When ordered Pt₂AgIn₀.₅Ga₀.₅ (P4/mmm) (superlattice, 2/2 stacking) is calculated with DFT-r2SCAN, the formation energy from the elements is -0.36 eV per atom.
We ran DFT-r2SCAN on PtAlIn (P4/nmm) (superlattice, 1/1 stacking) and found that its formation energy from the elements is -0.78 eV per atom.
When ZrTiPd4 (Cmmm) is calculated with TM (remark: doubtful: it includes the strain energy of another functional's geometry), the formation energy from the elements is -0.64 eV per atom.
When Ta₃Rh (Pm3̄n) is calculated with DFT-r2SCAN, the formation energy from the elements is -0.36 eV per atom.